Calculated properties

* Ni3PdPt12 (P4/mmm): DFT (r2SCAN) shortest Ni–Pt bond length 2.71 Å, d$_{NN}$(Pt–Pt) 2.71 Å, shortest Pd–Pt bond length 2.74 Å
* ZrMnNi4 (F-43m): DFT (r2SCAN) zz component of the Zr electric-field-gradient tensor in its principal axis system 0.00 ×10²¹ V/m², zz component of the Mn electric-field-gradient tensor in its principal axis system 0.00 ×10²¹ V/m², zz component of the Ni electric-field-gradient tensor in its principal axis system -3.32 ×10²¹ V/m², electric field gradient asymmetry η at the nickel nucleus 0.00, Ni quadrupolar coupling constant C$_Q$ (absolute value) 13.0 MHz, maximum nickel nuclear quadrupole resonance (NQR) frequency 6.50 MHz